First-principles data

PbCdNiF6 (P-31c) by r²SCAN+U => energy above hull 45 meV/atom, density 5.89 g/cm³, formation energy with spin-orbit coupling -2.379 eV/atom
4Hb-tantalum disulfide by HSE06 => calculated band gap 0.00 eV
ordered Mg0.25Cd0.25Zn0.5Te (I-42m) by r²SCAN+rVV10 shifted to the HSE06 gap => refractive index at long wavelengths 2.59, electronic permittivity 6.73, refractive index at 589 nm 2.86, birefringence at long wavelengths 0.002, birefringence at 589 nm 0.011, onset of direct absorption at 1 per μm 2.29 eV
HfMnRuRh (F-43m) by r2SCAN => mean Bader charge (Hf) 1.65 e, mean Bader charge (Mn) 0.68 e, mean Bader charge (Ru) -1.12 e, mean Bader charge (Rh) -1.21 e
K2Mn(OH)6 (R-3) by r²SCAN+U => nearest neighbours (O–H) 0.97 Å, nearest neighbours (Mn–O) 1.92 Å, nearest neighbours (K–O) 2.73 Å
CsNbBr3Cl3 (R3m) by r²SCAN+rVV10 => field gradient Vzz (Cl) 7.67 ×10²¹ V/m², field gradient's asymmetry (Cl) 0.35, quadrupole coupling size (Cl) 15.2 MHz, highest NQR line (Cl) 7.73 MHz
K2SrV4O12 (P4/nbm) by r2SCAN => electrons per atom (filled shells, K 3p) 6.0, band centre from the valence band top (filled shells, K 3p) -10.82 eV, electrons per atom (filled shells, V 3d) 2.9, band centre from the valence band top (filled shells, V 3d) -2.89 eV, electrons per atom (filled shells, O 2p) 4.8, band centre from the valence band top (filled shells, O 2p) -1.85 eV
KCePdSe3 (P21/m) by r²SCAN+rVV10 => plasma frequency 1.36 eV, rms Fermi velocity 2.82 ×10⁵ m/s, resistivity times mean free path 75.4 ×10⁻¹⁶ Ω m², lowest plasma frequency 0.18 eV, highest plasma frequency 2.32 eV, resistivity times mean free path along best axis 25.9 ×10⁻¹⁶ Ω m²